Simulation summary

Ag₂K₂GeSe₄ (space group Fddd, #70) | r2SCAN+rVV10 | elastic stiffness constant C44 12.8 GPa | elastic stiffness constant C55 16.2 GPa | elastic stiffness constant C66 7.2 GPa
Ca8Pt2In (space group C2/m) | r²SCAN | elastic stiffness constant C46 -2.8 GPa